Calculations on Y4Ag2InAl (R-3m) with r²SCAN yield a V/N of 24.8 Å3/atom.

With r²SCAN, we obtain for CaHfF6 (#225) an E_coh with spin-orbit coupling of 5.81 eV per atom.

With r²SCAN, we obtain for CeBiSe2F2 (R-3m) a V/N of 23.8 Å3/atom.

Calculations on Zn-kapellasite (Cu3Zn(OH)6Cl2) with r2SCAN+rVV10 yield a stiffness coefficient c11 of 116 GPa, a stiffness coefficient c12 of 50.4 GPa, a stiffness coefficient c13 of 26.2 GPa, a stiffness coefficient c33 of 67.1 GPa, a stiffness coefficient c44 of 19.4 GPa and a stiffness coefficient c14 of 1.2 GPa.

Calculations on BaLaMgRuO6 (#82) with r²SCAN yield a Ru 4d electron count per atom (filled states) of 5.6, a barycentre of the filled part of the Ru 4d band referenced to the valence band edge E_v of -4.22 eV, an O 2p electron count per atom (filled states) of 5.0 and a barycentre of the filled part of the O 2p band referenced to the valence band edge E_v of -2.72 eV.

With r2SCAN+rVV10, we obtain for MgBeTe2 (#31) a B/G ratio of 2.11, a longitudinal sound velocity v_L of 4.21 km s⁻¹, a sound velocity v_T (shear mode) of 2.27 km s⁻¹, a Debye-averaged speed of sound of 2.53 km s⁻¹, a Debye temp. of 250 K and a κ_L,min of 0.54 W/(m·K).

With r2SCAN+rVV10, we obtain for Rb2CuMnSe4 (#70) a m*_h,a of 0.62 m0, a hole effective mass along the b axis of 3.3 m0 and a hole eff. mass (c direction) of 21 m0.

With r²SCAN, we obtain for Na2HP3O9 (#2) a calculated minimum vertical gap between the valence and conduction bands of 6.24 eV.

Calculations on TiMnCo2Pt2Al2 (#115) with r²SCAN yield a L* (CIELAB colour) of 78, a redness (a*) of -2, a yellowness (b*) of -2 and a CIELAB chroma of 3.

Calculations on Rb3Ca2MgCl9 (#164) with r2SCAN+rVV10 yield a density of states effective mass for electrons of 0.41 m0, a N_C (300 K) of 6.6e+18 per cm³, a splitting between the lowest and second-lowest conduction bands of 0.41 eV, a m_h* of 2.2 m0, a m_h* (DOS) of 8.3 m0 and an effective density of states in the valence band at 300 K of 6e+20 per cm³.

Calculations on Cs6GaSb3 (P21/m) with r2SCAN+rVV10 shifted to the HSE06 gap yield a calculated optical absorption onset relative to E_g of 0.27 eV, a photon energy hν at the 10 per micron onset of direct absorption of 1.73 eV, a direct optical absorption coefficient α at λ = 589 nm of 17 per μm and an ideal solar conversion efficiency of a 0.5 micron thick PV cell without phonon-assisted absorption of 26.2 %.

With r2SCAN+U, we obtain for K2MnCl6 (#225) a bulk modulus K of 17 GPa.